DFT results

We ran r2SCAN with HSE06 band edges on a Be_Al center in cubic InAl3P4 (P-43m, cubic) (an ordered alloy, in the growth that favours it most, with chemical potentials relative to the elements of -0.23 eV for Be and -1.01 eV for Al) (remark: not checked against measurements) and found that its energy of formation for net charge +1 with the electron chemical potential at the VBM is 1.52 eV, its energy of formation for net charge 0 with the electron chemical potential at the VBM is 1.37 eV, its energy of formation for net charge -1 with the electron chemical potential at the VBM is 1.54 eV and its defect formation energy at mid-gap is 0.34 eV.